DFT results

heavily doped InGaZnO4 (R3m) in which 3.1×10²¹ antimony atoms per cm³ replace 25% of the zinc atoms, crystal whose Ga and Zn sit in distinct layers, charge-neutral dopants in a periodic supercell, lattice of the undoped host from r2SCAN, local symmetry 1, spin-orbit omitted by r²SCAN (remark: not checked against measurements; the host is distorted throughout the cell; another form is close in energy, and other methods may prefer it; the Fermi level is uncertain) -> EF relative to the CB edge 1.236 eV